With r²SCAN+rVV10 with HSE06 band edges, we obtain for 1L-BN/1L-MoO3 (remark: unreliable, as it has next to no gap; this method failed a lab check: barrier for holes) a hole barrier from the lower sheet into the upper of -1.87 eV.

With r²SCAN+rVV10 with HSE06 band edges, we obtain for 1L-PbI2/1L-SnSe2 (remark: this method failed a lab check: barrier for holes) a hole barrier from the lower sheet into the upper of 0.324 eV.

Calculations on 1L-CdPSe3/1L-GaS with r²SCAN+rVV10 with HSE06 band edges (remark: this method failed a lab check: barrier for holes) yield a hole barrier from the lower sheet into the upper of -0.598 eV.

With r²SCAN+rVV10 with HSE06 band edges, we obtain for 1L-HfS3/1L-PbI2 (remark: this method failed a lab check: barrier for holes) a hole barrier from the lower sheet into the upper of -0.227 eV.

Calculations on 1L-GeI2/1L-HfNBr with r²SCAN+rVV10 with HSE06 band edges (remark: this method failed a lab check: barrier for holes) yield a hole barrier from the lower sheet into the upper of -0.749 eV.

With r²SCAN+rVV10 with HSE06 band edges, we obtain for 1L-CaI2/1L-SnSe2 (remark: this method failed a lab check: barrier for holes) a hole barrier from the lower sheet into the upper of 0.594 eV.

Calculations on 1L-SiH/1L-Sb2Te3 with r²SCAN+rVV10 with HSE06 band edges (remark: this method failed a lab check: barrier for holes) yield a hole barrier from the lower sheet into the upper of 0.387 eV.

Calculations on 1L-CdCl2/1L-BiClTe with r²SCAN+rVV10 with HSE06 band edges (remark: this method failed a lab check: barrier for holes) yield a hole barrier from the lower sheet into the upper of 2.98 eV.

Calculations on 1L-PtSe2/1L-phosphorene with r²SCAN+rVV10 with HSE06 band edges (remark: this method failed a lab check: barrier for holes) yield a hole barrier from the lower sheet into the upper of 0.415 eV.

With r²SCAN+rVV10 with HSE06 band edges, we obtain for 1L-antimonene/1L-PtS2 (remark: this method failed a lab check: barrier for holes) a hole barrier from the lower sheet into the upper of -1.84 eV.

Calculations on 1L-PtTeS/1L-PtS2 with r²SCAN+rVV10 with HSE06 band edges (remark: this method failed a lab check: barrier for holes) yield a hole barrier from the lower sheet into the upper of -0.471 eV.

With r²SCAN+rVV10 with HSE06 band edges, we obtain for 1L-LaOCl/1L-ZrSe3 (remark: this method failed a lab check: barrier for holes) a hole barrier from the lower sheet into the upper of 2.26 eV.

Calculations on 1L-SrFI/1L-In2Se3-oct with r²SCAN+rVV10 with HSE06 band edges (remark: this method failed a lab check: barrier for holes) yield a hole barrier from the lower sheet into the upper of 0.327 eV.

Calculations on 1L-In2Se3-tet/1L-MgAl2Se4 with r²SCAN+rVV10 with HSE06 band edges (remark: this method failed a lab check: barrier for holes) yield a hole barrier from the lower sheet into the upper of 0.134 eV.

With r²SCAN+rVV10 with HSE06 band edges, we obtain for 1L-CaFI/1L-Mo0.25W0.75Se2 (remark: this method failed a lab check: barrier for holes) a hole barrier from the lower sheet into the upper of 1.70 eV.

Calculations on MgBr2 on WTe2 with r²SCAN+rVV10 with HSE06 band edges (remark: this method failed a lab check: barrier for holes) yield a hole barrier from the lower sheet into the upper of 3.40 eV.

With r²SCAN+rVV10 with HSE06 band edges, we obtain for 1L-BiOCl/1L-MoSeS (remark: this method failed a lab check: barrier for holes) a hole barrier from the lower sheet into the upper of 1.87 eV.

With r²SCAN+rVV10 with HSE06 band edges, we obtain for 1L-GeBi2Te4/1L-SnSe2 (remark: this method failed a lab check: barrier for holes) a hole barrier from the lower sheet into the upper of -1.00 eV.

Calculations on 1L-SnSe2/1L-GaSe with r²SCAN+rVV10 with HSE06 band edges (remark: this method failed a lab check: barrier for holes) yield a hole barrier from the lower sheet into the upper of 0.141 eV.

Calculations on 1L-PtTeS/1L-HfSe2 with r²SCAN+rVV10 with HSE06 band edges (remark: this method failed a lab check: barrier for holes) yield a hole barrier from the lower sheet into the upper of 0.541 eV.

With r²SCAN+rVV10 with HSE06 band edges, we obtain for 1L-HfSSe/1L-SnS (remark: this method failed a lab check: barrier for holes) a hole barrier from the lower sheet into the upper of 0.897 eV.

With r²SCAN+rVV10 with HSE06 band edges, we obtain for 1L-WSe2/1L-ZrSe3 (remark: this method failed a lab check: barrier for holes) a hole barrier from the lower sheet into the upper of -0.534 eV.

Calculations on CaFI on MgPSe3 with r²SCAN+rVV10 with HSE06 band edges (remark: this method failed a lab check: barrier for holes) yield a hole barrier from the lower sheet into the upper of 0.450 eV.

With r²SCAN+rVV10 with HSE06 band edges, we obtain for 1L-GaGeTe/1L-SnS2 (remark: unreliable, as it has next to no gap; this method failed a lab check: barrier for holes) a hole barrier from the lower sheet into the upper of -2.04 eV.

With r²SCAN+rVV10 with HSE06 band edges, we obtain for 1L-SnSe2/1L-WSe2 (remark: this method failed a lab check: barrier for holes) a hole barrier from the lower sheet into the upper of 1.23 eV.

With r²SCAN+rVV10 with HSE06 band edges, we obtain for 1L-GaSe/1L-In2Se3-oct (remark: this method failed a lab check: barrier for holes) a hole barrier from the lower sheet into the upper of -0.440 eV.

With r²SCAN+rVV10 with HSE06 band edges, we obtain for CaFI on WTeS (remark: this method failed a lab check: barrier for holes) a hole barrier from the lower sheet into the upper of 1.02 eV.

With r²SCAN+rVV10 with HSE06 band edges, we obtain for CH on PtSe2 (remark: this method failed a lab check: barrier for holes) a hole barrier from the lower sheet into the upper of -0.416 eV.

With r²SCAN+rVV10 with HSE06 band edges, we obtain for 1L-YOI/1L-ZrS2 (remark: this method failed a lab check: barrier for holes) a hole barrier from the lower sheet into the upper of -0.139 eV.

With r²SCAN+rVV10 with HSE06 band edges, we obtain for GeH on In2Se3-up (remark: unreliable, as it has next to no gap; this method failed a lab check: barrier for holes) a hole barrier from the lower sheet into the upper of -1.29 eV.

With r²SCAN+rVV10 with HSE06 band edges, we obtain for 1L-PtSeS/1L-PtTeSe (remark: this method failed a lab check: barrier for holes) a hole barrier from the lower sheet into the upper of 0.978 eV.

With r²SCAN+rVV10 with HSE06 band edges, we obtain for 1L-WSe2/1L-SnS (remark: this method failed a lab check: barrier for holes) a hole barrier from the lower sheet into the upper of 0.123 eV.